Simulation summary

Au$_{3}$NbSe$_{2}$Te$_{2}$ (space group Cmm2, no. 35) by r2SCAN+rVV10 -> energy above hull 129 meV/atom, cohesive energy 3.87 eV/atom, density 8.02 g/cm³, formation energy with spin-orbit coupling -0.288 eV/atom
NbRu$_{3}$Ti$_{4}$ (space group Pmmm, no. 47) by r²SCAN -> resistivity times mean free path along worst axis 15.8 ×10⁻¹⁶ Ω m²